| crystal | symmetry | system | method | remark | specific surface energy [J m-2] | experiment |
|---|---|---|---|---|---|---|
| NbWCr$_{2}$N$_{2}$ | P4mm | (110) surface plane, thickness t = 4.2 Å | PBE | doubtful | 1.9 | - |
| zirconium(IV) selenide | Pca2$_{1}$ | (100) surface plane, thickness t = 10.0 Å | PBE | doubtful: it includes the strain energy of another functional's geometry | 0.7 | - |
| InGaAlN$_{3}$ | P3m1 | (11$\bar{2}$0) surface plane, thickness t = 9.9 Å | PBE+D3 | doubtful: it includes the strain energy of another functional's geometry | 1.6 | - |
| Pb$_{6}$S$_{5}$Se | P2/m | (110) surface plane, thickness t = 3.7 Å | MACE-MPA-0 (machine-learned potential) | - | 0.4 | - |
| calcium nitride chloride | R$\bar{3}$m | (11$\bar{2}$0) surface plane, thickness t = 10.9 Å | r²SCAN+D3(BJ)-ATM | - | 1.2 | - |
| L10 AuCu | P4/mmm | (110) surface, 8.0 Å film | MACE-MPA-0 (machine-learned potential) | - | 1.0 | - |
| rock-salt yttrium monoantimonide | - | (001) surface plane, thickness t = 18.3 Å | PBE | doubtful: it includes the strain energy of another functional's geometry | 0.5 | - |
| orthorhombic strontium difluoride | - | (001) surface plane, thickness t = 3.7 Å | LDA | - | 0.7 | SrF2 (fluorite, Fm-3m): surface energy = 0.42 J/m² (controlled cleavage) |
| ordered AlP$_{0.75}$As$_{0.25}$ | Cm | (010) surface plane, thickness t = 3.9 Å | PBEsol | - | 0.8 | - |
| PtPdSi$_{2}$ | Pmc2$_{1}$ | (010) surface plane, thickness t = 12.2 Å | LDA | doubtful: it includes the strain energy of another functional's geometry | 2.5 | - |
| CuNi3 | Pm-3m | (111) surface, 4.0 Å film | PET-OMat-S (machine-learned potential) | - | 1.9 | - |
| RhCuAl$_{4}$ | I422 | (100) surface plane, thickness t = 12.0 Å | PBEsol | doubtful | 1.7 | - |
| ordered InP$_{0.2}$As$_{0.8}$ | R3m | (11$\bar{2}$0) surface plane, thickness t = 8.6 Å | r2SCAN | - | 0.6 | - |
| Ag$_{2}$PdO$_{2}$ | Immm | (100) surface plane, thickness t = 10.7 Å | PBE | - | 1.1 | - |
| Si2CGe | Pmn21 | (100) surface, 10.0 Å film | PBEsol | doubtful: it includes the strain energy of another functional's geometry | 0.7 | - |
| MoW$_{5}$ | Cmmm | (010) surface plane, thickness t = 6.7 Å | PBE | - | 3.3 | - |
| ordered K$_{0.8}$Na$_{0.2}$Cl | C2/m | (100) surface plane, thickness t = 6.4 Å | LDA | - | 0.6 | - |
| VMnB$_{8}$ | P2/m | (110) surface plane, thickness t = 7.4 Å | MACE-MPA-0 (machine-learned potential) | - | 2.2 | - |
| 2H-GaCuO2 | P63/mmc | (10-10) surface, 10.5 Å film | PBE+U | doubtful: it includes the strain energy of another functional's geometry | 0.7 | - |
| zinc-blende gallium(III) antimonide | - | (110) surface plane, thickness t = 4.3 Å | PET-OMAD-S (machine-learned potential) | - | 0.5 | - |
| Si3C2Ge | I-4m2 | (100) surface, 8.1 Å film | PBE | doubtful: it includes the strain energy of another functional's geometry | 1.2 | - |
| carborundum | P6$_{3}$/mmc | (10$\bar{1}$0) surface plane, thickness t = 12.4 Å | MACE-MPA-0 (machine-learned potential) | - | 1.7 | SiC (hexagonal, P63mc): mean surface energy = 3 J/m² |
| ordered In$_{0.5}$Al$_{0.5}$As | P3m1 | (11$\bar{2}$0) surface plane, thickness t = 4.1 Å | PBEsol | - | 0.5 | - |
| GaBSb$_{2}$ | P3m1 | (11$\bar{2}$0) surface plane, thickness t = 4.0 Å | optB88-vdW | doubtful: it includes the strain energy of another functional's geometry | 0.4 | - |